DFT results

| Formula | System | Theory | Remark | Result |
|---|---|---|---|---|
| short-circuited TiN(111)/Hf0.5Zr0.5O2(001)/TiN(111) capacitor with a polar Pca2_1 film and Ti-terminated electrodes | 8 cation planes thick, ordered alloy, rock-salt TiN strained to fit the film, abrupt single-domain model, polarization counted from cubic fluorite, with Sc in place of all the outermost cations and 1/2 O removed for each outermost cation at its top interface, at the top electrode | spin-polarized r2SCAN+rVV10 on geometries relaxed without spin | the same calculation in r2SCAN+rVV10 missed its lab check; electrons in the film probably pin an interface's barrier; includes any change in the interface's bonding | change in electron barrier height on polarisation reversal (pointing away from the electrode minus towards it) 1.57 eV |
| bilayer of GaSe-type Ga2SSe (S-Ga-Ga-Se from the bottom) on H-MoTe2 midway between AbA BaaB and AbA CbbC stacking | registry given bottom first, anions in caps, strained to a shared lattice constant a | rev-vdW-DF2 | not checked against measurements; sensitive to the choice of valence shells | energy relative to AbA BaaB stacking 19.00 meV per unit cell; interlayer spacing d (between the facing atomic planes) 3.418 Å |